Simulation summary

Within DFT-r2SCAN, Zn₄B₆O₁₃ (#217) is found to have a ΔHf of -2.31 eV/atom.